1. amorphous 46SnO2·28ZnO·17WO3·9SiO2: r2SCAN meta-GGA (remark: a learned potential made the glass) static dielectric constant 12.219